FeCo6P4 (P-6m2) by PBEsol+DMFT (remark: not the ground state) -> largest paramagnetic-state d-shell local moment at long times 2.415 Bohr magnetons, largest equal-time local magnetic moment of any d shell 2.636 Bohr magnetons
ScPdCuSn (F-43m), neutral Pd-on-Cu antisite, 32-atom cell, from the pure elements by r2SCAN+D3(BJ) -> defect formation energy -1.0 eV
ErCo2Si2 (I4/mmm) by DFT (PBEsol) -> magnetic moment per atom 0.5 μ_B/atom
Hf2PdSi2 (P4/mbm, tetragonal), Ti substitutional on Hf (Ti_{Hf}), sublattice concentration 1/12 by PET-OMAD-S (machine-learned potential) -> ΔE_sub 0.2 eV